DFT results

LDA gives AlB$_{3}$SbAs$_{3}$ (No. 6) a hole effective mass (harmonic mean over directions) of 0.275 m_e.
MACE-MPA-0 (machine-learned potential) predicts that yttrium oxyorthogermanate (Y$_{2}$GeO$_{5}$) (No. 36) (remark: without LO-TO splitting) has a maximum zone-center phonon frequency (no LO-TO splitting) of 768 cm⁻¹.
PBEsol gives CaInF6 (Fm-3m) a bulk modulus B$_{0}$ of 52 GPa.
Stillinger-Weber (force field) gives Hg5S3Te2 (I-4m2) a mean atomic volume of 28.2 Å^3/atom.
TM gives Pb$_{5}$S$_{4}$Se (No. 139) a computed smallest valence-to-conduction band gap at the same k-point of 0.405 eV.
r2SCAN predicts that PbSi3CGe3 (Amm2) (+2.25% biaxial strain in the (010) plane, other dimensions held) (remark: without LO-TO splitting) has a maximum zone-center phonon frequency (no LO-TO splitting) of 582 cm⁻¹.
PET-OMAD-S (machine-learned potential) predicts that Hf3TiRh2 (P4mm) (-0.75% biaxial strain in the (001) plane) has a lowest zone-center optical phonon frequency (negative if imaginary) of 65.47 cm⁻¹.
LDA predicts that HfAl2Mn3 (P4/mmm) (+5.4% shear strain between [100] and [001]) has an electronic density of states near the Fermi level (within about 0.2 eV) of 1.272 states/eV per atom, a near-E$_{F}$ spin polarization of -49.50 % and a highest spin moment of any atom of 2.125 Bohr magnetons.
OFR2 predicts that Mg$_{2}$SnGe$_{2}$O$_{8}$ (No. 12) has a formation energy per atom of -2.02 eV per atom.
HSE06 predicts that MoPAs (C2/m) has an electronic density of states near the Fermi level (within about 0.2 eV) of 0.117 states/eV per atom.
MACE-MPA-0 (machine-learned potential) gives ScZrRuRh (F-43m) a mean atomic volume of 17.2 Å^3/atom.
HSE06 gives the titanium niobium tantalum carbide TiNbTaC$_{3}$ (No. 44) (remark: doubtful: it includes the strain energy of another functional's geometry) a formation energy per atom of -0.87 eV per atom.
HSE03 gives the calcium mercury zinc selenide CaHg$_{2}$Zn$_{2}$Se$_{5}$ (No. 119) a computed energy gap of 1.20 eV.
LDA predicts that Sn$_{3}$S$_{2}$Se$_{4}$ (No. 164) ((0001) plane strained biaxially by +4.5%, remaining dimensions unchanged) (remark: without LO-TO splitting) has a maximum zone-center phonon frequency (no LO-TO splitting) of 280 cm⁻¹.
r2SCAN predicts that A15 vanadium-gallium (No. 223) has a formation energy per atom of -0.22 eV per atom.
optB88-vdW gives the zirconium vanadium boride Zr$_{2}$VB$_{4}$ (No. 71) (+2.4% (001) biaxial strain) an electronic density of states near the Fermi level (within about 0.2 eV) of 0.521 states/eV per atom, a strain-induced change in total energy of 14.19 meV/atom and a half-trace of the in-plane stress tensor (compression negative) of 8.517 GPa.
EAM (force field) gives intermetallic TaCu$_{3}$ (No. 187) a lowest zone-center optical phonon frequency (negative if imaginary) of 50.03 cm⁻¹.
r2SCAN gives Pb$_{5}$SSe$_{4}$ (No. 160) (lattice parameters set to Hg$_{5}$SSe$_{4}$ values) a computed smallest valence-to-conduction band gap at the same k-point of 0.504 eV.
PET-MAD-S 1.6 (machine-learned potential) gives Pt3Li2 (P-3m1) a mean atomic volume of 14.2 Å^3/atom.
r2SCAN0 gives Tl$_{2}$MnCl$_{5}$Br (No. 107) (lattice parameters set to Cs$_{2}$MnCl$_{5}$Br values) a highest spin moment of any atom of 3.421 Bohr magnetons.
HISS predicts that intermetallic ScRhNiCd (No. 216) has an electronic density of states near the Fermi level (within about 0.2 eV) of 0.454 states/eV per atom and a mean Fermi speed of 4.387 10⁵ m/s.
PBEsol predicts that the ruthenium germanide RuGe (No. 221) has a highest Gamma-point phonon wavenumber of the calculated cell of 252.1 cm⁻¹, a Poisson's ratio (Voigt–Reuss–Hill average) of 0.343, a polycrystalline longitudinal elastic wave velocity v$_{l}$ of 5.703 km/s, a speed of sound (shear waves, polycrystal) of 2.787 km/s and a Debye temperature (elastic) of 391.2 K.
PBEsol predicts that the rubidium potassium lithium selenide RbKLi$_{2}$Se$_{2}$ (No. 99) ((110) plane strained biaxially by +3%, remaining dimensions unchanged) has a low-frequency dielectric constant of 9.6.
MACE-MPA-0 (machine-learned potential) gives La$_{2}$OS$_{2}$ (No. 72) a mean atomic volume of 22.5 Å^3/atom.